crystal, space group, method, formation energy from the elements [eV/atom]
rhombohedral GePbCSn, "R3m, no. 160", LDA, 0.86